First-principles data

La4Sb3As (Pm-3m)
functional: DFT (PBEsol)
theoretical density: 6.391 g/cm^3
average nearest-neighbor distance ⟨dNN⟩: 3.186 angstrom
a-axis length: 6.372 angstrom
average bond length from Sb to its 6 closest atoms: 3.186 angstrom
average bond length from As to its 6 closest atoms: 3.186 angstrom